Computed values

* Cl3FRb2V(100) surface in No. 71, 10.5 Å film: BEEF-vdW (remark: not the ground state) maximum atom-resolved spin moment 2.668 μ_B
* FeO6Sb2(100) surface in No. 136, 4.7 Å film: r2SCAN meta-GGA (remark: doubtful: the result may have an error that comes from the set-up or the analysis) maximum atom-resolved spin moment 3.741 μ_B
* ErCrO3 in Pnma: SCAN+rVV10 maximum atom-resolved spin moment 3.061 μ_B; vs lab value: ordered moment 5.2 μB (for Er, 4.2 K)
* Ni8Sb(001) surface in No. 139, 5.4 Å film: DFT (PBEsol) maximum atom-resolved spin moment 0.503 μ_B
* Fr4TeO5 in I4, V substituting for Te, 1 in 4: r2SCAN+D3(BJ)-ATM (remark: doubtful: the cell's symmetry or starting geometry may have kept it from a lower structure) maximum atom-resolved spin moment 0.263 μ_B
* MnO5SiZn in No. 2: PBEsol+U (remark: not the ground state) maximum atom-resolved spin moment 3.108 μ_B
* Rb2MoOBr5 in I4mm: r2SCAN+rVV10 maximum atom-resolved spin moment 0.477 μ_B
* TaPt3Se6Te2 in P3m1, V substituting for Pt (site 1 of 3), 1 in 9: r2SCAN+D3(BJ) maximum atom-resolved spin moment 1.816 μ_B
* RbSe2Ti(001) surface in No. 15, 5.5 Å film: GAM maximum atom-resolved spin moment 0.919 μ_B
* double perovskite CoFeLa2O6(11-20) surface in No. 148, 5.4 Å film: AM05 maximum atom-resolved spin moment 3.293 μ_B
* Cl6Cs2CuMn(100) surface in No. 139, 7.2 Å film: r2SCAN meta-GGA maximum atom-resolved spin moment 3.988 μ_B
* PrAsO4 in I41/a: HISS maximum atom-resolved spin moment 1.911 μ_B
* AsGdOZn(100) surface in No. 129, 7.9 Å film: DFT (PBEsol) maximum atom-resolved spin moment 6.834 μ_B
* V2Sn3Se10 in C2/m, sheet, 2 layers: HSE12s maximum atom-resolved spin moment 1.892 μ_B
* CsPrS2(11-20) surface in No. 166, 4.2 Å film: DFT (PBEsol) maximum atom-resolved spin moment 1.954 μ_B
* CoGeMnTi(110) surface in No. 216, 6.1 Å film: DFT (PBEsol) maximum atom-resolved spin moment 2.634 μ_B